DFT results

Formula & Space group & System & Functional & Remark & Result \\
\hline
CoZn4 & P213 & - & r²SCAN+rVV10 & - & rigidity modulus 43 GPa; E 114 GPa \\
Cd16Be7MoO24 & Pm & (100) surface & r²SCAN & perhaps lowered by a distortion & specific surface energy 0.7 J/m² \\
Li$_2$CaPt$_3$ (20$\bar{2}$1) surface & P6/mmm & - & r²SCAN & - & specific surface energy 1.1 J/m² \\
Pb$_2$Ti$_3$O$_8$ & C2/m & start: r²SCAN & G₀W₀@r²SCAN & - & minimum over k of E$_c$(k) − E$_v$(k) in r2SCAN-based G0W0 3.38 eV; G₀W₀/r²SCAN gap difference E$_g$(direct) − E$_g$(fundamental) 0.18 eV \\
CdZnS$_2$ & P$\bar{4}$m2 & Cu dopant on a Zn site & r²SCAN, against HSE06's band edges & - & E$_C$ − E$_D$ 2.34 eV; acceptor transition level relative to the valence band maximum 1.10 eV; ionisation energy of the defect's deepest level with respect to the closer band edge 1.10 eV \\
Pb$_4$SeS$_3$ (01$\bar{1}$5) surface & R$\bar{3}$m & - & r²SCAN & perhaps lowered by a distortion & specific surface energy 0.3 J/m² \\
VSe2I2 & C2/m & - & r²SCAN+D4 & - & E$_f$ -0.5 eV per atom \\
Pt$_2$ZrAl (10$\bar{1}$2) surface & P6$_3$/mmc & - & r²SCAN & - & work function 4.2 eV \\
La3Ir2Ga3 & Cmcm & (010) surface & r²SCAN & on (010), C next to La, H to Ir and La & kinetic barrier to dissociation of surface-bound CH$_4$ with the r2SCAN meta-GGA 0.88 eV; CH$_4$ dissociation barrier starting from the gas-phase molecule at the r2SCAN level 0.733 eV; E$_{FS}$(CH$_4$ dissociation, adjacent fragments, r²SCAN) 0.12 eV; TS energy for CH$_4$ bond scission calculated with the r2SCAN meta-GGA 0.73 eV \\
ErNiSn (101) surface & Pnma & spin-unpolarized & r²SCAN & - & work function 3.3 eV \\
CuAu$_6$In$_3$ & R$\bar{3}$ & - & r²SCAN & - & calculated density 13.96 g/cm³; E$_{hull}$ (compound itself excluded from the hull) 33 meV/atom; cohesive energy per atom 3.31 eV per atom; DOS(E$_F$) 0.31 per eV per atom \\
Fe$_3$Ni$_2$N (110) surface & P4$_1$32 & - & r²SCAN & on the N side of (110), next to Fe & E$_{FS}$(H$_2$ dissociation, adjacent fragments, r²SCAN) 0.02 eV \\